First-principles data

[LAK ΔSCF on r2SCAN geometries] low-density amorphous structure of InGaZnO₄ at 5.24 grams per cubic centimetre, Zn atom (neighbours O at 1.81, 1.85 and 1.97 Å; nearest metal Ga at 2.89 Å; 2.44 Å from the defect) at an O vacancy (charge +2; the missing O was bonded to 2 In and 2 Zn; nearest metals In at 2.4 Å, Zn at 2.4 Å, Zn at 2.5 Å, In at 2.7 Å and Ga at 3.4 Å) (remark: not checked against measurements; a learned potential made the glass; without the cell's charged background, about 0.2 eV higher per unit of positive charge): ΔBE(Zn 2p) relative to the Zn mean in the defect-free film = 0.76 eV